Simulation summary

With rev-vdW-DF2, we obtain for the decomposition of adsorbed Al(N(CH$_3$)$_2$)2(Me-amd) to adsorbed Al(N(CH$_3$)$_2$)2 and adsorbed Me-amd on the Al/Sc-terminated (111) surface of Al$_3$Sc (Me-amd: N,N'-dimethylacetamidinate) a breaking Al-N bond distance at the TS of 2.41 Å, a TS imaginary mode frequency with a frozen slab (absolute value) of 69 cm^-1 and a zero-point energy correction to the forward activation energy of -0.04 eV.
With r2SCAN-D4/SMD//B3LYP-D4, we obtain for the aqueous cleavage of the Si-O bond of Si(OH)-O at a corner of the cube Si8O12, whose other corners bear H (a cluster model of SiO2) by H3PO4 (associative pathway, 3 additional explicit waters, etchant concentration 1 mol/L) (remark: this method missed its lab check) a free energy of the pre-reaction complex with respect to the isolated reactants at 25 °C of 9.3 kJ/mol, an activation free energy from the separated reactants to the first transition state (Si–O bond formation) at 25 °C of 59.3 kJ/mol, a Gibbs free energy of the intermediate (adduct) relative to the separated reactants at 25 °C of 54.7 kJ/mol, a G(TS2) − ΣG(isolated reactants) for Si–O bond breaking with 2 H transfers at 25 °C of 73.7 kJ/mol and a product-complex free energy at 25 °C, referenced to the free reactants of 20.2 kJ/mol.
Calculations on a gain peak (mostly the antisymmetric deformation of CH3 bonded to Si) in the infrared difference spectrum (after less before, reacting groups only, field normal to the surface, 20 cm-1 line width) of the step Si-H* + SiMe3(NMe2) → Si-SiMe3* + HNMe2 on H-terminated Si(111) (one H per surface Si atom) (in-plane cell area of 1.2 nm²) with r2SCAN+rVV10 (remark: not checked against measurements; this method's intensities are noisy on Si and Ge, and weak ones by twofold or more; the product may have lower forms) yield an IR intensity gain per cell, expressed as a single line of equal peak height of 3.3 km/mol.
Calculations on a free-standing (100)-cut membrane of rutile-structured SnO$_2$ (P42/mnm) comprising 6 cationic layers (2×1 cell, with 1 × (O replaced by 2 Cl) on each face per 30 Å² cell) with one-shot HSE06 on r2SCAN+rVV10 orbitals and geometries (remark: not checked against measurements; the k-mesh can miss a band edge) yield an energy from the valence band maximum to the vacuum level (average of both surfaces) of 8.62 eV.
With r²SCAN, we obtain for a Zn atom (bonded to 4 O; 3.79 Å from the defect) at an O vacancy holding one H (charge -1; as H on metal; the missing O was bonded to 1 In, 1 Ga and 1 Zn; nearest metals Zn at 1.8 Å, In at 2.3 Å, Ga at 2.8 Å, Zn at 3.2 Å and Ga at 3.5 Å) in amorphous indium gallium zinc oxide with an atomic ratio of In:Ga:Zn = 1:3:2 (remark: not checked against measurements; a learned potential made the glass; metals trap two of the electrons, and in HSE06 such forms are almost never as stable as charge +1; includes a lasting rearrangement of the glass; without the cell's charged background, about 0.2 eV higher per unit of positive charge; with the core hole its sign may differ) an initial-state Zn 1s binding energy relative to the average for zinc in the defect-free film of 0.23 eV and an initial-state contribution to the Zn 1s binding energy shift, referenced to the same atom with no defect present of -0.09 eV.
With rev-vdW-DF2, we obtain for CN adsorbed on Co/Si-terminated CoSi$_2$(110) (in-plane cell area 1.21 nm²) a φ (coverage 0.8 nm⁻²) of 5.09 eV, an average net Bader charge on each adsorbate at 0.8 nm^-2 of -1.37 e, a φ (coverage 3.3 nm⁻²) of 5.43 eV, an average net Bader charge on each adsorbate at 3.3 nm^-2 of -1.15 e, a φ (coverage 4.9 nm⁻²) of 6.01 eV and an average net Bader charge on each adsorbate at 4.9 nm^-2 of -0.96 e.
With HISS, we obtain for Si dangling bond with two Si and one O back bonds near the Si(001)/HfO$_2$ interface (0.6 Å into the Si from interface 2, the lower (001) face of Si against HfO2, total charge +1, reaction: Si-H + H on an anion → bare Si + H2) (remark: one path at one site in one model; the reactants have a lower arrangement; the same calculation in HSE06 missed its lab check) a reactant-state energy measured from the separated neutral dangling bond, H$_2$ in vacuum and a hole at the valence band maximum of silicon of -2.17 eV.
With PBE0-D3(BJ)/SMD//B3LYP-D4, we obtain for the aqueous cleavage of the Si-N bond of Si(NHSiH3)F2-NHSiH3 (a cluster model of silicon nitride) by F⁻ (3 further explicit waters, etchant at 1 mol/L, associative path) (remark: this method missed its lab check) a free energy of the pre-reaction complex with respect to the isolated reactants at 25 °C of 23.6 kJ/mol, a Gibbs energy of activation for TS1 measured from the separated reactants (Si-O formation and H transfer, 25 °C) of 55.3 kJ/mol, a relative free energy ΔG of the adduct IM1 at 25 °C (separated reactants taken as zero) of 21.4 kJ/mol, a ΔG(TS2, 2 H transfers) vs. separated reactants at 25 °C of 45.4 kJ/mol, a ΔG of the second intermediate vs. separated reactants (adduct, 25 °C) of 13.7 kJ/mol and a Gibbs free energy of TS3 (Si-F bond formation) relative to the separated reactants at 25 °C of 56.4 kJ/mol.
With PBEsol on HSE06 geometries, we obtain for a C-on-O substitution in α-Al$_2$O$_3$ in R-3c, #167 (charge -1, spin 1/2, about C2 symmetry, nucleus: Al with 5 O at 1.87 to 2.10 Å and 1 C at 1.96 Å, 1.96 Å from the atom with the most spin, mean of 2 alike) (remark: the isotropic part lacks core polarization) a ²⁷Al isotropic hyperfine coupling constant of 57.3 MHz and an axial part b of the aluminum-27 hyperfine interaction (A∥ = A$_{iso}$ + 2b) of 6.04 MHz.
Calculations on an Os-on-Ga substitution in monoclinic GaInO$_4$Zn in P2/m, #10 (ordered cations, spin moment of 2 μB in the +1 charge state and 3 μB in the 0 charge state) with r²SCAN (remark: one charge would lose its carrier to a band; this method missed its lab check) yield a donor level (0/+1) above E$_v$ of 1.94 eV and a donor level (0/+1) below E$_c$ of -0.14 eV.
Calculations on the reaction Ru(EtCp)2 → C14H17Ru* + H* (by C-H scission, on the surface's metal atoms; Ru(EtCp)2 = bis(ethylcyclopentadienyl)ruthenium) on (0001)-oriented Ru with a (2×2) superstructure of hcp-bound O (one O per four surface Ru atoms) (A = 1.01 nm², P = 10 Pa) with transition-state theory on r2SCAN+rVV10 (remark: this method missed its lab check on sticking probabilities; crowded by its periodic images) yield an Arrhenius activation energy for reaction from the adsorbed state (250 °C) of 0.27 eV, a log10 of the first-order pre-exponential factor for reaction of the adsorbed species in s⁻¹ at 250 °C of 13.7 and a log10(k/s⁻¹) from the adsorbed state at 250 °C of 11.1.
Calculations on the surface reaction C$_6$H$_6$(ads) + O(ads) → cyclo[CCHCHCHCHCH](ads) + OH(ads) on Rh(111) with rev-vdW-DF2 (remark: not checked against measurements) yield a Δ$_r$E for separately adsorbed species of 0.92 eV.